Calculated properties

1. V2BC (space group Cmcm): r²SCAN electrical resistivity of a square nanowire 8 nm wide at 300 K (r2SCAN) 33.1 μΩ-cm
2. Mg2ZnBN3 (space group P63/mmc): HSE phonon thermal conductivity in the direction of highest conductivity at 300 K from HSE06 Boltzmann transport calculations 40.26 W/(m K)
3. powellite (CaMoO4): Boltzmann equation in r2SCAN off-diagonal fraction κOD/κL at 300 K (BTE, r2SCAN) 10.92 %, κph anisotropy (most conductive over least conductive direction) at T = 300 K in r2SCAN 1.09, lowest directional κL at 300 K (r2SCAN) 3.29 W/(m K), mode-averaged phonon linewidth normalized by frequency at 300 K with the r2SCAN meta-GGA 2.4 %, Tr(κL)/3 at 300 K from DFT (r2SCAN) and the Boltzmann transport equation 3.48 W/(m K) [lab value: thermal conductivity 0.04 W/(cm K) (scheelite, single crystal)]
4. Nd3NSe3 (space group Pnma), (0 0 1)-oriented surface: r²SCAN E_surf 0.43 J m⁻²
5. Na5P3O10·6H2O (space group P-1): r2SCAN+rVV10 (remark: without LO-TO splitting) highest optical phonon frequency at Γ 3811 cm-1
6. Sm2MgGe2 (space group P4/mbm): r²SCAN volume per atom 23.5 Å3/atom
7. HoPt (space group Cmcm): r²SCAN room-temperature resistivity 14.3 μΩ-cm
8. CuFeO3 (space group Cmmm): r2SCAN+U largest atom-resolved magnetic moment 3.81 Bohr magnetons, saturation magnetisation μ_0M_s 0.00 T, magnitude of the spin polarization at the Fermi level 0.00 %, energy advantage of parallel spin alignment over the best alternative arrangement -49 meV per magnetic atom
9. NOCl (space group P21/c): HSE theoretical energy band gap 2.74 eV
10. BaZnPF (space group P4/nmm): r²SCAN a-axis lattice thermal conductivity at 300 K (r2SCAN, phonon BTE) 5.31 W/(m K), component of the lattice thermal conductivity tensor along b at 300 K (DFT-r2SCAN, BTE) 5.31 W/(m K), κph ∥ c (300 K, BTE, r2SCAN) 3.76 W/(m K), κ-weighted median phonon MFP (r2SCAN, BTE, 300 K) 29.8 nm, mean κ_lat at 300 K with no phonon–isotope scattering (r2SCAN phonon BTE) 4.85 W/(m K), 4-phonon to total scattering rate ratio for heat-carrying modes (phonon BTE, r2SCAN, 300 K) 6.7 %
11. Hg3ZrS2Cl6 (space group P21/c), wavelength: 266, thickness: 1000, diameter: 30, bias: 2, gap: HSE06, bands: hse06: AMSET (on HSE06's bands) μe in the photodiode 3.2 cm2/V·s, hole drift mobility in the photodiode 0.9 cm2/V·s
12. NbNi3 (space group Pmmn), (102) surface, no spin: r²SCAN work function Φ 4.67 eV
13. Rh7Ir2 (space group P-31m), (2-1-11)-oriented surface: r2SCAN+rVV10 work function Φ 5.34 eV
14. Ga2AlN3 (space group Cmc21): r2SCAN+D4 volume per atom 11.0 Å3/atom
15. full-Heusler ScAu2Al: GGA-PBEsol total magnetic moment per atom 0.00 μB per atom
16. Y2Ga (space group Pnma), (0 0 1)-oriented surface: r2SCAN+rVV10 E_surf 1.28 J m⁻²
17. DyFe5B2 (space group Immm), (0 1 3)-oriented surface: r²SCAN E_surf 2.40 J m⁻²
18. HgGa4Sb4Te (space group R3m): r2SCAN+rVV10 density 6.15 g cm⁻³, formation energy ΔEcp relative to the most competing phases 15 meV per atom, cohesive energy 2.85 eV atom⁻¹
19. Ge3Te4 (space group R-3m): rev-vdW-DF2 density 6.27 g cm⁻³, formation energy ΔEcp relative to the most competing phases 30 meV per atom, D(EF) 0.64 per eV per atom
20. Cs2ZnBr4 (space group Pnma): r²SCAN density 3.99 g cm⁻³, formation energy ΔEcp relative to the most competing phases -19 meV per atom, cohesive energy 2.86 eV atom⁻¹
21. MgZr5Ru6 (space group Immm): r²SCAN phonon-limited resistivity along the most conductive direction at 300 K 5.31 μΩ-cm
22. Y2HfN2 (space group R-3m): GGA-PBEsol ΔHf -1.47 eV atom⁻¹
23. CsHf2Te6 (space group Immm): r2SCAN+rVV10 volume per atom 33.2 Å3/atom
24. PbCd6O8 (space group Fm-3m): r²SCAN shear modulus G 48 GPa, elastic modulus (E) 127 GPa